Computed values

According to r²SCAN+U+rVV10, TlSrTiCl6 (space group Cc) has an energy above the ground-state hull of 36 meV per atom, a crystallographic density Dx of 3.97 g/cc and a formation energy with SOC of -2.015 eV/atom.
According to DFT (r2SCAN), alpha-CuNa2O7P2 has a me* of 8.90 m_e.
At the DFT (r2SCAN) level, MgScSn (space group P6_3/mmc) shows a mean Bader basin volume V_Bader of Sc of 14.6 Å^3, a mean Bader basin volume V_Bader of Mg of 6.9 Å^3 and a mean Bader basin volume V_Bader of Sn of 44.4 Å^3.
According to r²SCAN+rVV10, Na2Pb2S6U (space group C2/m) has an elastic tensor component C11 of 75.2 GPa, an elastic tensor component C12 of 35.7 GPa, an elastic tensor component C13 of 15.4 GPa, an elastic tensor component C22 of 81.8 GPa, an elastic tensor component C23 of 19.3 GPa and an elastic tensor component C33 of 35.3 GPa.